We ran DFT-r2SCAN on substitutional copper on an tungsten site in a-W₃₆Si₁₄N₅₀ (mean over sites) (remark: a learned potential made the glass) and found that its net Bader charge of Cu is 0.34 e, its volume of the Bader basin of Cu is 12.2 Å3, its local magnetic moment of Cu is 0.0 μ_B and its nearest-neighbour distance from Cu is 2.02 Å. We ran DFT-r2SCAN on the Cu_{N} defect in VN (space group No. 187) and found that its Cu Bader charge is -0.49 e, its magnetic moment on the Cu atom is 0.15 μ_B, its relaxation volume is 10.6 Å3, its minimum Cu-V distance is 2.20 Å and its minimum Cu-N distance is 2.63 Å. When interstitial Cu in amorphous GeO₂ (charge +1, mean over cells) is calculated with DFT-r2SCAN (remark: a learned potential made the glass), the Bader net charge q_B of Cu at the top of the migration barrier is 0.77 e, the total magnetic moment at the transition state of migration is 0 μ_B, the Cu nearest-neighbor distance at the top of the migration barrier is 1.97 Å and the saddle-point strain energy of the amorphous network during migration is 0.61 eV. We ran r2SCAN on r2SCAN+rVV10 geometries on a surface Cu atom (bonded to 9 Cu, and to Al of the adsorbate; level with the adsorbate-free surface's top heavy atom; one of 3 alike) beside intact adsorbed AlCl on clean Cu(111) (coverage 1.14 per nm²) and found that its ground-state q_Bader(Cu) is -0.33 e and its final-state Bader charge of Cu, including the core-hole charge is 0.20 e. We ran DFT-r2SCAN on Cu on Ni's site in amorphous Ni60Nb40 (mean over sites) (remark: a learned potential made the glass) and found that its net Bader charge of Cu is -0.57 e, its volume of the Bader basin of Cu is 13.3 Å3, its local magnetic moment of Cu is 0.0 μ_B and its nearest-neighbour distance from Cu is 2.34 Å. When Cu_Ru at the (111) intrinsic stacking fault in Ru (space group No. 225) is calculated with r2SCAN (VASP), the net atomic charge of Cu from Bader analysis, site nearest the fault plane is 0.1 e, the distance from Cu on the site closest to the fault plane to its nearest Ru neighbor is 2.659 Å, the distance of the Cu atom from its nominal position when occupying the site nearest the fault plane is 0.05 Å, the Q_Bader(Cu), far from the fault is 0.1 e, the smallest copper–ruthenium separation well away from the fault is 2.696 Å and the off-center displacement of Cu far from the fault is 0.00 Å. We ran r2SCAN+rVV10 on one Cu atom on free-standing graphene with a four-atom vacancy (one C plus its three nearest neighbours removed) whose 6 rim atoms each carry one H (where it lands) and found that its net Bader charge of Cu is 0.50 e, its Hirshfeld atomic spin moment, Cu is 0.04 μ_B, its total magnetization is 1 μ_B and its shortest Cu-C distance is 1.98 Å. We ran DFT-r2SCAN on copper interstitial at the I_2 intrinsic stacking fault on the (0001) plane in InN (space group No. 186) (charge +1) and found that its net atomic charge of Cu from Bader analysis, lowest-energy site in the fault is 0.42 e, its d_min(Cu–X) at the minimum-energy site in the fault, X = any neighbouring atom is 2.113 Å, its Q_Bader(Cu), far from the fault is 0.41 e and its d_NN(Cu) far from the fault is 2.066 Å. We ran DFT-r2SCAN on V_{Ta}-mediated Cu_{Ta} diffusion in Ta₄N₃ (space group No. 139) (an ordered alloy) and found that its net atomic charge of Cu from Bader analysis, lowest-energy state is -0.10 e, its μ(Cu) in the lowest-energy state is 0.0 μ_B, its ΔV_rel (ground state) is -3.4 Å3, its shortest Cu-N distance in the lowest-energy state is 2.37 Å and its shortest Cu-Ta distance in the lowest-energy state is 2.64 Å. We ran DFT-r2SCAN on an extra Cu atom in hydrogenated amorphous carbon (a-C:H) with 36% H (charge 0, mean over cells) (remark: the glass is a bond-switching model) and found that its Bader net charge q_B of Cu at the top of the migration barrier is 0.14 e, its total magnetic moment at the transition state of migration is 1 μ_B, its Cu nearest-neighbor distance at the top of the migration barrier is 1.94 Å and its saddle-point strain energy of the amorphous network during migration is -0.48 eV. We ran DFT-r2SCAN on interstitial Cu in amorphous Sc₂O₃ (charge -1, mean over cells' lowest sites) (remark: a learned potential made the glass) and found that its net Bader charge of Cu is -0.38 e and its total magnetization is 0 μ_B. We ran r2SCAN+rVV10 on a single Cu adatom on free-standing pristine monolayer h-BN under 4% biaxial tensile strain (where it lands) and found that its net Bader charge of Cu is 0.01 e, its Hirshfeld atomic spin moment, Cu is 0.82 μ_B, its total magnetization is 1 μ_B and its shortest Cu-N distance is 2.06 Å. When an extra Cu atom in amorphous Zn2SiO4 (charge +2, mean over cells) is calculated with DFT-r2SCAN (remark: a learned potential made the glass), the Bader net charge q_B of Cu at the top of the migration barrier is 1.10 e, the total magnetic moment at the transition state of migration is 1 μ_B, the Cu nearest-neighbor distance at the top of the migration barrier is 1.85 Å and the saddle-point strain energy of the amorphous network during migration is 3.62 eV. We ran DFT-r2SCAN on an extra Cu atom in phosphosilicate glass with one P to eight Si (charge +1, mean over cells) (remark: the glass is a bond-switching model) and found that its Cu Bader charge, initial configuration of migration is 0.76 e, its N↑ − N↓ in the initial state of migration is 0 μ_B, its first-neighbor distance of Cu at the starting point of the migration path is 1.90 Å and its strain energy of the amorphous host at the initial state of the hop is 0.55 eV. We ran DFT-r2SCAN on the Cu_{Ta} defect in Ta (space group No. 136) (the lowest of the inequivalent sites) and found that its Cu Bader charge is -0.96 e, its magnetic moment on the Cu atom is 0.0 μ_B, its relaxation volume is -7.7 Å3 and its minimum Cu-Ta distance is 2.65 Å. We ran DFT-r2SCAN on the Cu_{C} defect in Ta₂C (space group No. 164) and found that its Cu Bader charge is -1.27 e, its magnetic moment on the Cu atom is 0.0 μ_B, its relaxation volume is 9.8 Å3 and its minimum Cu-Ta distance is 2.36 Å. We ran DFT-r2SCAN on substitutional Cu on the Ni sublattice at an anti-phase boundary on (112) in NiAl (space group No. 221) (with a shift of 1/2[11-1]) and found that its net atomic charge of Cu from Bader analysis, site nearest the fault plane is -0.98 e, its nearest-neighbor distance of Cu on the site nearest the fault plane is 2.49 Å, its Q_Bader(Cu), far from the fault is -1.46 e, its d_NN(Cu) far from the fault is 2.507 Å and its relaxation volume far from the fault is 2.0 Å3. We ran r2SCAN+rVV10 on one Cu atom on a free-standing trigonal-prismatic (1H) MoSe₂ monolayer lacking one Se atom in the upper face and the Se atom directly beneath it (where it lands) and found that its net Bader charge of Cu is 0.09 e, its Hirshfeld atomic spin moment, Cu is 0.05 μ_B, its total magnetization is 1 μ_B and its shortest Cu-Mo distance is 2.58 Å. We ran DFT-r2SCAN on vacancy-mediated migration of Cu in WC (space group No. 187) (on W's site, paired with a vacancy of W) and found that its q_Bader(Cu) at the transition state is 0.54 e, its Cu magnetic moment at the saddle point is 0.0 μ_B, its transition-state relaxation volume is -0.5 Å3, its d_min(Cu-C) at the TS is 2.25 Å and its d_min(Cu-W) at the TS is 2.81 Å. When the Cu_{N} defect in TaN (space group No. 187) is calculated with DFT-r2SCAN, the Cu Bader charge is -0.89 e, the magnetic moment on the Cu atom is 0.28 μ_B, the relaxation volume is 10.9 Å3, the minimum Cu-Ta distance is 2.33 Å and the minimum Cu-N distance is 2.94 Å. When the Cu interstitial at an extrinsic (111) SF in Si (space group No. 227) (charge +1) is calculated with r2SCAN (VASP), the Cu Bader charge (most energetically favorable site at or next to the fault plane) is 0.2 e, the minimum Cu–Si separation for the most stable site at or adjacent to the fault is 2.413 Å, the Q_Bader(Cu), far from the fault is 0.2 e and the smallest copper–silicon separation well away from the fault is 2.414 Å. When interstitial Cu in WSi2 (space group I4/mmm) is calculated with DFT-r2SCAN, the Cu Bader charge is -1.93 e, the magnetic moment on the Cu atom is 0.0 μ_B, the relaxation volume is 16.5 Å3, the minimum Cu-Si distance is 2.09 Å and the minimum Cu-W distance is 2.58 Å. When vacancy-mediated migration of Cu in Nb (space group No. 229) (on Nb's site, paired with a vacancy of Nb) is calculated with DFT-r2SCAN, the q_Bader(Cu) at the transition state is -0.66 e, the Cu magnetic moment at the saddle point is 0.0 μ_B, the transition-state relaxation volume is -11.9 Å3 and the d_min(Cu-Nb) at the TS is 2.75 Å. When an extra Cu atom in amorphous Hf41Si11N48 (relaxed from the largest voids, mean over sites) is calculated with DFT-r2SCAN (remark: a learned potential made the glass), the net atomic charge of Cu from Bader analysis, saddle point of the easiest hop is -0.27 e, the V_B(Cu) at the TS of the lowest-E_a hop is 16.7 Å3, the Cu magnetic moment at the saddle point of the easiest hop is 0.0 μ_B and the distance between Cu and the closest neighboring atom at the saddle point of the lowest-barrier jump is 2.07 Å. We ran DFT-r2SCAN on an interstitial Cu impurity in hydrogenated silicon carbonitride dielectric (amorphous SiCN:H, [H] = 21 at.%) (charge +2, mean over cells' lowest sites) (remark: the glass is a bond-switching model; the guest binds to a flaw of the glass in some cells; an electronic state is unsure) and found that its net Bader charge of Cu is 0.78 e and its total magnetization is 1 μ_B. We ran DFT-r2SCAN on interstitial Cu in amorphous Si₃N₄ (charge +1, mean over cells' lowest sites) (remark: a learned potential made the glass; the guest binds to a flaw of the glass in some cells) and found that its net Bader charge of Cu is 0.60 e and its total magnetization is 0 μ_B. We ran DFT-r2SCAN on interstitial Cu in amorphous Al₃O₃N (charge +2, mean over cells' lowest sites) (remark: a learned potential made the glass; charge or spin leaves the guest in some cells) and found that its net Bader charge of Cu is 0.64 e and its total magnetization is 1 μ_B. We ran DFT-r2SCAN on an interstitial Cu solute atom in hydrogen-containing amorphous silicon nitride (SiN:H, 20% H) (charge 0, mean over cells' lowest sites) (remark: the glass is a bond-switching model; the guest binds to a flaw of the glass in some cells) and found that its net Bader charge of Cu is 0.44 e and its total magnetization is 1 μ_B. When an extra Cu atom in amorphous MgAl2O4 (charge 0, mean over cells) is calculated with DFT-r2SCAN (remark: a learned potential made the glass; charge or spin leaves the guest in some cells), the Bader net charge q_B of Cu at the top of the migration barrier is 0.50 e, the total magnetic moment at the transition state of migration is 1 μ_B, the Cu nearest-neighbor distance at the top of the migration barrier is 1.85 Å and the saddle-point strain energy of the amorphous network during migration is 2.96 eV. When interstitial Cu in amorphous Ga₂O₃ (charge +2, mean over cells) is calculated with DFT-r2SCAN (remark: a learned potential made the glass), the Cu Bader charge, initial configuration of migration is 1.15 e, the N↑ − N↓ in the initial state of migration is 1 μ_B, the first-neighbor distance of Cu at the starting point of the migration path is 1.85 Å and the strain energy of the amorphous host at the initial state of the hop is 3.25 eV. We ran r2SCAN+rVV10 on one Cu atom on a perfect InSe monolayer without a substrate (where it lands) and found that its net Bader charge of Cu is 0.30 e, its shortest Cu-Se distance is 2.38 Å and its shortest Cu-In distance is 2.76 Å. When an extra copper atom in porous organosilicate glass (SiCOH) with a 2:3 methyl-to-Si ratio (charge +1, mean over cells' lowest sites) is calculated with DFT-r2SCAN (remark: the glass is a bond-switching model), the net Bader charge of Cu is 0.71 e and the total magnetization is 0 μ_B.